ordered Hf$_{0.75}$Zr$_{0.25}$O$_2$ [I$\bar{4}$2m] ((100) biaxial strain, ε = +3%) was studied in DFT-PBE, where its ΔE vs. the undeformed cell equals 18.43 meV per atom and its average in-plane stress (tensile positive) equals 7.974 GPa.

Within GFN1-xTB (tight binding), TiVC2 [R-3m] (+2% biaxial strain in the (11-20) plane, other dimensions held) is found to have a ΔE vs. the undeformed cell of 12.66 meV per atom and an average in-plane stress (tensile positive) of 10.30 GPa.

ordered Ge$_{0.25}$Si$_{0.75}$O$_2$ [C2/m] ((001) biaxial strain, ε = -0.8%) was studied in SevenNet-0 (machine-learned potential), where its ΔE vs. the undeformed cell equals 1.698 meV per atom and its average in-plane stress (tensile positive) equals -4.028 GPa.

the actinium nitride AcN [P6$_3$mc] ((0001) biaxial strain, ε = -0.75%) was studied in PET-OMat-S (machine-learned potential), where its ΔE vs. the undeformed cell equals 0.675 meV per atom and its average in-plane stress (tensile positive) equals -0.568 GPa.

Within PBE+D3(BJ), TaNb3S4Se4 [P3m1] (+3.6% biaxial strain in the (0001) plane) is found to have a ΔE vs. the undeformed cell of 32.11 meV per atom and an average in-plane stress (tensile positive) of 6.859 GPa.

ordered Ga$_{0.875}$Al$_{0.125}$P$_{0.25}$As$_{0.75}$ [R3] (ε$_{biax}$ = +2.4% in the (0001) plane, all other strains zero) was studied in DFT-PBEsol, where its ΔE vs. the undeformed cell equals 11.80 meV per atom and its average in-plane stress (tensile positive) equals 3.835 GPa.

perovskite BaSnO$_3$ (under uniaxial strain of +1.5% in the [110] direction) was studied in rigid-ion Morse (force field), where its ΔE vs. the undeformed cell equals 2.245 meV per atom and its axial stress under uniaxial loading (tensile positive) equals 3.393 GPa.

Within DFT-HSE06, ordered In$_{0.5}$Ga$_{0.5}$S$_{0.25}$Se$_{0.75}$ [P3m1] (under uniaxial strain of -3% in the [11$\bar{2}$0] direction) (remark: doubtful: it includes the strain energy of another functional's geometry) is found to have a ΔE vs. the undeformed cell of 8.824 meV per atom.

As1 In3 P2 [P3m1] ((0001) biaxial strain, ε = -1%) was studied in SevenNet-l3i5 (machine-learned potential), where its ΔE vs. the undeformed cell equals 2.004 meV per atom and its average in-plane stress (tensile positive) equals -1.194 GPa.

Sb2 Se2 Te1 [R$\bar{3}$m] ((0001) biaxial strain, ε = +2%) was studied in PBE+D4, where its ΔE vs. the undeformed cell equals 5.583 meV per atom and its average in-plane stress (tensile positive) equals 1.556 GPa.

the titanium molybdenum sulfide TiMoS$_4$ [P$\bar{6}$m2] ([11$\bar{2}$0]–[1$\bar{1}$00] shear strain: +2.25%) was studied in PBE+D3(BJ), where its ΔE vs. the undeformed cell equals 1.733 meV per atom and its shear stress τ equals 1.444 GPa.

Within MACE-MPA-0 (machine-learned potential), ordered Si$_{0.5}$Ge$_{0.5}$ [Pmna] ([100]–[010] shear strain: +4.5%) is found to have a ΔE vs. the undeformed cell of 4.306 meV per atom and a shear stress τ of 1.410 GPa.

Within PET-MAD-S 1.6 (machine-learned potential), tetragonal GeO$_2$ ([100]–[001] shear strain: +6.75%) is found to have a ΔE vs. the undeformed cell of 20.48 meV per atom and a shear stress τ of 10.36 GPa.

Within DFT-PBE, InAlAsSb [R3m] (-0.5% uniaxial strain along [0001]) is found to have a ΔE vs. the undeformed cell of 0.198 meV per atom and an axial stress under uniaxial loading (tensile positive) of -0.420 GPa.

Mg1 Pb2 Se2 Te1 [Imm2] ((010) biaxial strain, ε = +1.5%) was studied in MACE-MPA-0 (machine-learned potential), where its ΔE vs. the undeformed cell equals 4.296 meV per atom and its average in-plane stress (tensile positive) equals 1.513 GPa.

Within PET-OMat-S (machine-learned potential), 3C-SiC [F$\bar{4}$3m] ((001) biaxial strain, ε = +0.5%) is found to have a ΔE vs. the undeformed cell of 0.679 meV per atom and an average in-plane stress (tensile positive) of 2.073 GPa.